First-principles data

Pt3S3TeSe2 (Cm), -0.8% biaxial strain in the (001) plane / WC / average DOS within approximately ±0.2 eV of the Fermi level: 0.194 states/eV per atom
Ag₂HgGeTe₄ (Pmn2₁, #31) / HSE12s / calculated band gap: 0.37 eV
KTlHg2Sb2 (P-3m1) / MACE-MPA-0+D3(BJ) (machine-learned potential) / volume: 31.8 Å^3/atom
W₂Ru₅Ir (Amm2, #38) / MACE-MPA-0 (machine-learned potential) / Voigt–Reuss–Hill shear modulus: 184.0 GPa / isotropic Young's modulus in the Voigt–Reuss–Hill (VRH) scheme: 473.6 GPa / Hill-averaged Poisson ratio: 0.287 / longitudinal acoustic velocity (polycrystalline average): 6.363 km/s / transverse wave speed cT in a polycrystalline solid: 3.480 km/s / Debye temperature ΘD from the average sound velocity: 473.2 K
Pt₂Si₃ (P6₃/mmc, #194), +1% biaxial strain in the (10-10) plane / DFT-PBEsol / average DOS within approximately ±0.2 eV of the Fermi level: 0.296 states/eV per atom / elastic strain energy: 2.345 meV atom⁻¹ / average of the two in-plane principal stresses (tension taken as positive): 2.356 GPa
RbUO₃Cl (P2₁/m, #11) / DFT (r2SCAN) (remark: without LO-TO splitting) / maximum zone-center phonon frequency (no LO-TO splitting): 840 1/cm
HfVSe₂Te₂ (P3̄m1, #164) / rev-vdW-DF2 / E_f: -0.68 eV/atom
CaMg₂Ir (Cmcm, #63), -1% biaxial strain in the (001) plane / DFT-PBEsol / average DOS within approximately ±0.2 eV of the Fermi level: 0.405 states/eV per atom / elastic strain energy: 1.365 meV atom⁻¹ / average of the two in-plane principal stresses (tension taken as positive): -0.992 GPa
RbK₂P (P4/mmm, #123), P4/mmm order with 33% unlike pairs / DFT (r2SCAN) / mass per unit volume: 1.641 g/cm^3 / average nearest-neighbour interatomic distance: 3.508 Å
MgLuCu₂ (Cmcm, #63) / MACE-MPA-0 (machine-learned potential) / Debye temperature ΘD from the average sound velocity: 231.8 K
TiNb₂Cd (P4₂/mmc, #131) / PBEsol+DMFT / calculated band gap: 0.00 eV
P₂S₂Se (Immm, #71) / DFT (LDA) (remark: without LO-TO splitting) / maximum zone-center phonon frequency (no LO-TO splitting): 333 1/cm
NiIrGe₂ (P2₁/c, #14), -0.75% biaxial strain in the (001) plane / PET-OMat-S (machine-learned potential) / elastic strain energy: 1.113 meV atom⁻¹ / average of the two in-plane principal stresses (tension taken as positive): -1.650 GPa
ZrSnSe₄, freestanding sheet, +0.5% biaxial strain in its plane / r2SCAN+rVV10 / WF: 6.23 eV
La₃Mg₄Lu (P4/mmm, #123) / DFT (r2SCAN) / average DOS within approximately ±0.2 eV of the Fermi level: 1.048 states/eV per atom
Cu₃Mo₁₃ (Amm2, #38) / DFT (r2SCAN) / longest center-to-vertex distance in the Mo coordination polyhedron: 3.177 Å